{"formula": "Co4Pt5Sb", "sg": "P4/m", "xc": "r2SCAN meta-GGA", "r²SCAN-calculated μ_0M_s [T]": 0.76}
{"formula": "Fr2SrCdAt6", "sg": "I4/m", "xc": "HSE06 hybrid DFT", "calculated energy band gap [eV]": 2.39}
{"formula": "NbSeO4", "sg": "P-1", "xc": "r²SCAN+rVV10", "largest atomic magnetic moment [Bohr magnetons]": 0.37, "Js [T]": 0.00, "energy advantage of parallel spin alignment over the best alternative arrangement [meV per magnetic atom]": -42}
{"formula": "NaBe3AlC2H2", "sg": "P6_3mc", "xc": "r2SCAN meta-GGA", "formation energy [eV per atom]": -0.19}
{"formula": "Ga2MoO5", "sg": "P-1", "xc": "r2SCAN meta-GGA", "average volume per atom [Å³ per atom]": 10.9}
{"formula": "ScRu3Au", "sg": "Pmma", "xc": "r2SCAN meta-GGA", "formation energy [eV per atom]": -0.31}
{"formula": "CaB2TeO6", "sg": "P-1", "xc": "r2SCAN meta-GGA", "volumetric mass density [g cm⁻³]": 3.75, "formation energy with respect to competing phases [meV/atom]": 61, "cohesive energy (E_coh) [eV per atom]": 5.70}
{"formula": "ZrMo2O7", "sg": "P2_1/c", "xc": "r²SCAN+rVV10", "formation energy [eV per atom]": -2.59}